First-principles data

1. clean GaAs(110) surface, reaction AsH3(g) → AsH2* + H* (dissociative adsorption; AsH2 goes to the Al atom and H to the As atom) at two bonded surface atoms (bare Al and bare As), slab model with a 1.35 nm² lateral cell: r2SCAN+rVV10 d(As–Al) at the TS (bond formed) 2.55 angstrom, d(H–As) at the TS (bond formed) 1.82 angstrom, R(As-H) in the transition-state geometry, bond broken 2.09 angstrom, lower bound on the TS imaginary frequency 506 cm-1